{"compound": "Sc3InN4", "space_group": "R-3m", "method": "revPBE", "calculated Eg^dir [eV]": 1.724}
{"compound": "Ge4SSe2Te", "space_group": "Pm", "system": "+1% (001) biaxial strain", "method": "DFT (LDA)", "calculated Eg^dir [eV]": 0.680}